Simulation summary

According to r2SCAN+U, Na3Cu2Ni3O10 (space group C2/m, No. 12) has a density of 4.40 g/cm³ and an energy above competing phases of 62 meV/atom.
At the LDA level, ordered Na0.5Li0.5Si (space group C2/c, No. 15) shows an energy of formation of -0.05 eV/atom.
According to r2SCAN, IrVO4 (space group Pnc2, No. 30) has a net moment of 0.00 μB/atom.
At the r2SCAN level, CuAlB4 (space group P6/mmm) shows an energy of formation of 0.09 eV/atom.
At the r2SCAN+rVV10 level, NiMn2GeO6 (space group R3, No. 146) shows a density of 5.77 g/cm³ and an energy above competing phases of 24 meV/atom.
At the PBE level, Fe3Sb2S4 (space group P21/c) shows a largest atomic moment of 0.91 μB, a magnetisation of 0.00 T, a size of the spin polarisation at Fermi level of 0.0 % and a lead of parallel spins over the best other order of -8 meV per magnetic atom.
At the r2SCAN level, YRhIrSi2 (space group P4/nmm, No. 129) shows a volume of 16.5 Å³/atom.
In experiments on Na2ZnSiO4 (Pc), the density is 3.4 g/cm³ (single crystal). According to HSE06, Na2ZnSiO4 (space group I-4) has a computed least direct gap of 5.56 eV, a density of 3.38 g/cm³ and an energy above competing phases of 11 meV/atom.
At the HSE06 level, ordered ZnSe0.25S0.75 (space group P-43m, No. 215) shows an energy of formation of -0.94 eV/atom.
At the r2SCAN level, rhenium tetrafluoride (space group C2/m, No. 12) (NSP calculation) shows a computed least direct gap of 1.83 eV.
According to PBE, Gd3C2Cl3 (space group P21/m, No. 11) has a net moment of 0.00 μB/atom.
At the r2SCAN+U level, Ba2BiNiO6 (space group Fm-3m, No. 225) shows a density of 7.65 g/cm³, an energy above competing phases of 67 meV/atom and a states at Fermi level of 0.18 per eV per atom.